Calculated properties

Calculations on an O atom (bonded to 2 In, 1 Ga and 1 Zn; 3.51 Å from the defect) at interstitial H (charge -1; as H on metal; nearest metals In at 1.7 Å, Ga at 2.4 Å, In at 2.6 Å, In at 3.1 Å and In at 3.2 Å) in amorphous InGaZnO₄ (a-InGaZnO₄) with HSE06 on r2SCAN geometries (remark: such values missed their lab check; a learned potential made the glass; usually not the lowest form at this charge) yield an oxygen-17 quadrupolar coupling C_Q of -2.19 MHz. With RPBE//r2SCAN+rVV10, we obtain for the reaction BH3(g) → BH2* + H* (dissociative adsorption) at the two atoms of one dimer (bare Si and bare Si) on clean Si(001)-2×1, with one C atom in the nearest like top site that isn't bonded to the site (2.36 nm² cell) (remark: r2SCAN+rVV10 missed its lab check on barriers) a surface reaction barrier from the adsorbed reactant, E_act of 0.06 eV, a relative energy of the transition state (zero = separated reactants) of -1.61 eV and a reverse barrier of 0.05 eV. With r2SCAN+rVV10, we obtain for anatase-type TiO₂ with Ti-site co-doping by 1 Y and 1 V per 8 formula units (most stable of the configurations tested, unstressed, monoclinic Cm) (remark: not checked against measurements; functionals give different space groups) an Y-site ECoN of 5.8, a maximum yttrium offset with respect to its site in the ideal structure of 0.00 Å, an average bond length at the V sites of 1.790 Å, a shortest nearest-neighbour bond length at V sites of 1.726 Å, a V-site ECoN of 4.8 and a maximum vanadium offset with respect to its site in the ideal structure of 0.33 Å. With r2SCAN+rVV10, we obtain for a freestanding Hf₀.₅Zr₀.₅O₂ membrane with (100) faces and 8 cation layers, derived from the tetragonal P42/nmc polymorph (indices based on a 3.6 × 3.6 × 5.2 Å unit cell, layered Hf/Zr ordering, 5 adsorbed H₂O per face, 37 Å² surface cell) (remark: not checked against measurements) a diagonal component of the surface stress tensor along the 5.18 Å cell edge (tension positive) of -1.40 N/m, a surface stress σs perpendicular to the 5.18 Å cell vector (negative if compressive) of 2.28 N/m and an absolute in-plane shear surface stress parallel to the 5.18 Å cell edge of 0.23 N/m. Calculations on the reaction cyclo[CH2CH2CH2CH2CH]* → cyclo[CH2CH2CH2CHCH]* + H* on N/Ti-terminated TiN(100) with harmonic transition-state theory on rev-vdW-DF2 (remark: this method missed its lab check on barriers) yield a log10 of the forward rate constant in s⁻¹ at 200 °C of 3.2, a log10 of the forward rate constant in s⁻¹ at 300 °C of 5.0, a log10 of the forward rate constant in s⁻¹ at 400 °C of 6.3 and a log₁₀(k_−1/s⁻¹), reverse step, per site with θ = 1 for each reacting adsorbate, T = 300 °C of 8.6. Calculations on the Rb–In pair (neutral atoms, isolated) (lowest electronic state found, head-on collision, vs. center-of-mass energy) with scalar-relativistic PBE0 (remark: not checked against measurements) yield a minimum approach distance at an energy of 1 eV of 2.494 Å, a minimum approach distance at an energy of 3 eV of 2.209 Å, a minimum approach distance at an energy of 10 eV of 1.849 Å, a minimum approach distance at an energy of 30 eV of 1.523 Å, a minimum approach distance at an energy of 100 eV of 1.191 Å and a minimum approach distance at an energy of 300 eV of 0.929 Å. Calculations on an O atom (neighbours Zn at 2.06 Å (which has 4 O), In at 2.09 Å (6 O), In at 2.12 Å (5 O); 2.38 Å from the defect) at interstitial H (charge 0; as H on metal; nearest metals Zn at 1.7 Å, Zn at 1.9 Å, Zn at 2.7 Å, In at 3.0 Å and Zn at 3.1 Å) in amorphous In-Ga-Zn-O (In:Ga:Zn = 3:1:2) with r²SCAN (remark: a learned potential made the glass; the structure isn't a minimum in HSE06; this form is never the stable one in HSE06) yield a s-orbital spin population in the atom's PAW sphere of 0.007 electrons and an on-site p spin magnetisation within the PAW radius of 0.115 electrons. With r2SCAN+rVV10, we obtain for NH on the bare NiAl(110) surface (molecular adsorption, coverage 1.08 nm⁻²) a substrate deformation energy E_def,sub of 0.16 eV, a ΔE_def of the adsorbate of 0.02 eV, an interaction energy of the deformed adsorbate and surface of -4.94 eV, an E_ads,nl (nonlocal dispersion part of the adsorption energy) of -0.11 eV, a ΔZPVE upon adsorption of 0.19 eV and a highest normal-mode wavenumber of the adsorbate in the harmonic approximation of 3516 cm⁻¹.